DFT results

Q: What does r2SCAN+U give for Cs2KFeF6 double perovskite (remark: the magnetic order is undecided)?
A: The total magnetic moment per atom is 0.5 μB per atom.